First-principles data

HSE06+D3 run on Li2CdSnS4 (No. 31) finished: calculated Eg^dir = 3.20 eV, calculated band gap with SOC = 3.18 eV, mass density = 3.59 g/cm³, decomposition energy (negative if stable) = 1 meV atom⁻¹; vs lab value: band gap 3.26 eV (orthorhombic)
r²SCAN+rVV10 run on Hg3Se2S (No. 9) finished: volume per atom = 27.8 A^3/atom